Simulation summary

the H₂O₂-induced oxidation in water of the Ge–Si linkage in a Ge(GeH₃)₂(OH)–SiH₃ cluster representing SiGe (with 3 extra water molecules treated explicitly, 1 mol L⁻¹ etchant, oxidation via a multistep mechanism) was studied in ωB97M-V/C-PCM//B3LYP-D4 (remark: this method missed its lab check), where its reactant-complex free energy at 25 °C, referenced to the free reactants equals 23.1 kJ mol⁻¹, its Gibbs free energy of the first transition state (Si-O bond formation and 2 H transfers) relative to the separated reactants at 25 °C equals 89.3 kJ mol⁻¹, its G(intermediate) − G(separated reactants) with the bond still intact at 25 °C equals 46.3 kJ mol⁻¹, its Gibbs energy of the second transition state relative to the separated reactants (Ge-O forms, Ge-Si breaks, O-O breaks and 2 H transfers, 25 °C) equals 92.8 kJ/mol and its Gibbs free energy of the product complex relative to the separated reactants at 25 °C equals -425.1 kJ mol⁻¹.